First-principles data

PBEsol on HSE06 geometries run on baddeleyite (zirconium oxide), Hf_Zr-C_O pair, charge -1, spin 1/2, on the O site with 4 Zr at a mean 2.21 Å, about C1 symmetry, nucleus: Zr with 6 O at 2.06 to 2.33 Å and 1 C at 2.19 Å, 2.19 Å from the atom with the most spin (remark: this charge is never the stable one; the isotropic part lacks core polarization) finished: ⁹¹Zr anisotropic hyperfine coupling constant b (A∥ = a + 2b) = -6.90 MHz